Computed values

Q: What does DD-PBE0 on HSE06 geometries give for a complex of fluorine substituting for oxygen and fluorine substituting for oxygen (F_O–F_O) in rutile (TiO2) (charge +1, spin 1/2, about C1 symmetry, nucleus: Ti with 6 O at 2.01 to 2.04 Å, with the most spin) (remark: not checked against measurements; this charge is never the stable one)?
A: The quadrupole coupling eQVzz/h of ⁴⁷Ti is 26.9 MHz.

Task: estimate the DD-PBE0 on HSE06 geometries result for a complex of titanium substituting for hafnium and zirconium substituting for hafnium (Ti_Hf–Zr_Hf) in monoclinic HfO2 (charge -2, spin 1, about C1 symmetry, nucleus: Ti with 7 O at 2.14 to 2.34 Å, part of the defect and with the most spin) (remark: not checked against measurements).
Answer: quadrupole coupling eQVzz/h of ⁴⁷Ti -20.8 MHz